DFT results

1. Ti2TaVC4 (#10): PBEsol lowest optical phonon at the zone centre (negative if imaginary) 185.0 cm⁻¹, electron-phonon coupling constant λ 0.539, electrons' mean free path at 300 K 4.612 nm
2. Ti2InN MAX phase: PBEsol lowest optical phonon at the zone centre (negative if imaginary) 67.59 cm⁻¹
3. wurtzite InSb (P63mc), +1.8% shear strain between [1-100] and [0001]: rev-vdW-DF2 lowest optical phonon at the zone centre (negative if imaginary) 26.25 cm⁻¹
4. WFeCoSi (#216): r²SCAN lowest optical phonon at the zone centre (negative if imaginary) 202.8 cm⁻¹
5. B2NSb (R3m): PET-OMat-S (machine-learned potential) lowest optical phonon at the zone centre (negative if imaginary) -185.5 cm⁻¹
6. HfTaZnGa (#119): HSE06 lowest optical phonon at the zone centre (negative if imaginary) 103.8 cm⁻¹
7. Pd5Pt (#123), constrained to the Pd5Ni lattice: EAM (force field) lowest optical phonon at the zone centre (negative if imaginary) 70.48 cm⁻¹
8. CdPbSn2S3Se (#6): PBEsol lowest optical phonon at the zone centre (negative if imaginary) 42.20 cm⁻¹
9. MoFe5 (#12): PBEsol lowest optical phonon at the zone centre (negative if imaginary) 162.3 cm⁻¹
10. ScGaAlN3 (#156), under uniaxial strain of +0.5% in the [1-100] direction: PBEsol lowest optical phonon at the zone centre (negative if imaginary) 130.3 cm⁻¹, mean lattice thermal conductivity at 300 K 10.02 W/(m K), lattice thermal conductivity across the c axis at 300 K 11.21 W/(m K), lattice thermal conductivity along the c axis at 300 K 7.648 W/(m K), mean lattice thermal conductivity at 300 K with a single isotope of each element 10.05 W/(m K)
11. CoPtNiAl3 (#99): MACE-MPA-0 (machine-learned potential) lowest optical phonon at the zone centre (negative if imaginary) 78.81 cm⁻¹
12. NaLiZnSiSe4 (#7): PBEsol lowest optical phonon at the zone centre (negative if imaginary) 35.58 cm⁻¹, mean electronic relative permittivity 5.331, long-wavelength refractive index (mean over directions) 2.309
13. Cu2CdGeS2Se2 (#42), -1.2% (001) biaxial strain: PBEsol lowest optical phonon at the zone centre (negative if imaginary) 49.07 cm⁻¹
14. ordered Cd0.5Hg0.25Zn0.25S (#160), under uniaxial strain of +2% in the [1-100] direction: PET-OMat-S (machine-learned potential) lowest optical phonon at the zone centre (negative if imaginary) 26.98 cm⁻¹
15. Ca2Co4B4ON (#65), under uniaxial strain of +2.4% in the [100] direction: HSE06 lowest optical phonon at the zone centre (negative if imaginary) 165.3 cm⁻¹
16. CoB (#62), +3% equibiaxial strain in (010), other strain components zero: r²SCAN lowest optical phonon at the zone centre (negative if imaginary) 162.1 cm⁻¹
17. In4BP2Sb3 (R3m): PBEsol lowest optical phonon at the zone centre (negative if imaginary) 24.89 cm⁻¹
18. Y6AlGaN2 (Fm-3m), +4.5% shear strain between [110] and [001]: r²SCAN lowest optical phonon at the zone centre (negative if imaginary) 42.81 cm⁻¹
19. RaSrSTe (#160), under uniaxial strain of +1% in the [0001] direction: r²SCAN lowest optical phonon at the zone centre (negative if imaginary) 66.30 cm⁻¹, mean electronic relative permittivity 4.879, long-wavelength refractive index (mean over directions) 2.209, birefringence (extraordinary less ordinary index) 0.007
20. Ag2CdGeTe2Se2 (#5): r²SCAN lowest optical phonon at the zone centre (negative if imaginary) 28.00 cm⁻¹
21. Pb4GeSn3 (P-43m): rev-vdW-DF2 lowest optical phonon at the zone centre (negative if imaginary) 12.28 cm⁻¹
22. WPtCd (#129), +3% equibiaxial strain in (001), other strain components zero: MACE-MPA-0 (machine-learned potential) lowest optical phonon at the zone centre (negative if imaginary) -37.25 cm⁻¹
23. α-GeTe (#160), [0001], [1-100] shear strain component = +0.75%: AM05 lowest optical phonon at the zone centre (negative if imaginary) 76.02 cm⁻¹
24. ordered In0.5Ga0.5S (#11), +1.6% (010) biaxial strain: LDA lowest optical phonon at the zone centre (negative if imaginary) 35.77 cm⁻¹